Calculated properties

rev-vdW-DF2 run on reaction of adsorbed MoO(NH₂)(OH) to form adsorbed MoO(H₂O)(NH) at the molybdenum/nitrogen-terminated (001) face of beta-phase Mo₂N finished: length of the breaking N-H bond in the transition state = 1.37 angstrom, r(H···O) of the newly forming bond in the transition structure = 1.18 angstrom, magnitude of the imaginary frequency at the transition state in the rigid-slab approximation = 1176 cm^-1, net charge on the adsorbate at the saddle point (Bader partitioning) = -0.80 e, ZPE difference between transition state and initial state = -0.16 eV
rev-vdW-DF2 run on the reaction CNH* → CN* + H* on Ru(0001) finished: length of the breaking N-H bond in the transition state = 1.40 angstrom, magnitude of the imaginary frequency at the transition state in the rigid-slab approximation = 1129 cm^-1, net charge on the adsorbate at the saddle point (Bader partitioning) = -0.65 e, ZPE difference between transition state and initial state = -0.19 eV
rev-vdW-DF2 run on Ta(NH₂)Cl(ads) → Ta(NH)Cl(ads) + H(ads) on ε-TaN(10-11) (N termination) finished: length of the breaking N-H bond in the transition state = 1.43 angstrom, magnitude of the imaginary frequency at the transition state in the rigid-slab approximation = 1313 cm^-1, net charge on the adsorbate at the saddle point (Bader partitioning) = 0.02 e, ZPE difference between transition state and initial state = -0.20 eV
rev-vdW-DF2 run on the reaction Ti(NH)Cl3* → TiNCl3* + H* on N/Ti-terminated TiN(100) finished: length of the breaking N-H bond in the transition state = 1.39 angstrom, magnitude of the imaginary frequency at the transition state in the rigid-slab approximation = 1467 cm^-1, net charge on the adsorbate at the saddle point (Bader partitioning) = -1.01 e, ZPE difference between transition state and initial state = -0.11 eV